{"compound": "Cu4 Ge1 S4", "space_group": "#14", "method": "HSE", "theoretical band gap [eV]": 1.38}
{"compound": "CaGe2O5", "space_group": "Pbam", "method": "HSE", "theoretical band gap [eV]": 4.89}
{"compound": "Sc4NiBi2", "space_group": "I4/mcm", "method": "r²SCAN", "theoretical band gap [eV]": 0.00}
{"compound": "barium monoferrite (BaFe2S4)", "method": "HSE", "theoretical band gap [eV]": 2.36}
{"compound": "intermetallic SmPdAl", "space_group": "#62", "method": "r²SCAN", "remark": "4f levels left out", "theoretical band gap [eV]": 0.00}
{"compound": "scandium hafnium oxide Sc2HfO5", "space_group": "#63", "method": "HSE", "theoretical band gap [eV]": 6.58}
{"compound": "Zn3BeSe4", "space_group": "P-43m", "method": "HSE", "theoretical band gap [eV]": 2.99}
{"compound": "niobium chloride Nb3Cl7", "space_group": "#64", "method": "HSE", "theoretical band gap [eV]": 1.41}
{"compound": "strontium zirconium oxide SrZrO3", "space_group": "#62", "method": "HSE", "theoretical band gap [eV]": 5.31}
{"compound": "Cu2HgSiSe3S", "space_group": "Cm", "method": "HSE", "theoretical band gap [eV]": 1.11}
{"compound": "intermetallic MgHfPd", "space_group": "#129", "method": "r²SCAN", "theoretical band gap [eV]": 0.00}
{"compound": "chalcopyrite CuInSe2", "space_group": "#122", "method": "HSE", "theoretical band gap [eV]": 0.77, "expt.": "band gap 1.02 eV (chalcopyrite, 300 K)"}
{"compound": "Al1 N1 O2 Zn2", "space_group": "#36", "method": "r²SCAN", "theoretical band gap [eV]": 2.11}
{"compound": "Rb3 Sb1 Se4", "space_group": "#62", "method": "DD-r2SCANH with spin-orbit coupling", "theoretical band gap [eV]": 3.20}
{"compound": "Gd3 O12 Sb5", "space_group": "#217", "method": "HSE", "theoretical band gap [eV]": 4.24}
{"compound": "Y2ThCo", "space_group": "Pnma", "method": "r²SCAN", "theoretical band gap [eV]": 0.00}